Simulation summary

| Compound | Space group | System | Method | Result |
|---|---|---|---|---|
| tellurium disulfide | C2 | temp. 300 K | r2SCAN+rVV10 | median MFP of heat-carrying phonons 14 nm; v_median of heat-carrying phonons 1.9 km s⁻¹; κ-weighted median phonon relaxation time 7.0 ps |
| Ba2CuO3 | Immm | - | r²SCAN | mean coefficient of linear thermal expansion at 100 K 7.5 ×10⁻⁶ K⁻¹; mean coefficient of linear thermal expansion at 200 K 11.4 ×10⁻⁶ K⁻¹; mean coefficient of linear thermal expansion at 300 K 12.8 ×10⁻⁶ K⁻¹; mean coefficient of linear thermal expansion at 400 K 13.3 ×10⁻⁶ K⁻¹; mean coefficient of linear thermal expansion at 500 K 13.6 ×10⁻⁶ K⁻¹; mean coefficient of linear thermal expansion at 700 K 13.9 ×10⁻⁶ K⁻¹ |
| ZnSbF7 | Imma | - | r²SCAN | dimensionless Fröhlich coupling strength for electrons 5.18; polaron binding energy E_pol (electron) 210 meV; polaronic electron mass 3.2 m₀; αh 8.93; mean LO phonon frequency ωLO 38 meV |
| CaVO2 | R-3m | - | r2SCAN+U | percentage lattice strain Δa/a at 1% volume dilatation 0.33; relative change in cell parameter c (%) for a relative volume change of 1% 0.35 |
| Sr8P5F | I-4 | p-type transport | r2SCAN + SOC | thermopower S with 1e+18 carriers/cm³ at 600 K 643 μV/K; thermopower S with 1e+19 carriers/cm³ at 600 K 445 μV/K; thermopower S with 1e+20 carriers/cm³ at 600 K 252 μV/K; thermopower S with 1e+21 carriers/cm³ at 600 K 84 μV/K |
| zinc indium oxide Zn3In2O6 | R3m | - | r²SCAN | ordinary index of refraction no (E ⊥ c) 2.117; nc 2.099 |
| KHoW2O8 | C2/c | - | r²SCAN | 1D u_rms(K) at 298 K 0.119 Å; 1D u_rms(Ho) at 298 K 0.070 Å; 1D u_rms(W) at 298 K 0.064 Å; 1D u_rms(O) at 298 K 0.089 Å |
| hafnium titanium oxide Hf3TiO8 | I-42m | conduction-band electrons | HSE06 + SOC | thermopower S with 1e+18 carriers/cm³ at 300 K -688 μV/K; thermopower S with 1e+19 carriers/cm³ at 300 K -489 μV/K; thermopower S with 1e+20 carriers/cm³ at 300 K -291 μV/K; thermopower S with 1e+21 carriers/cm³ at 300 K -101 μV/K |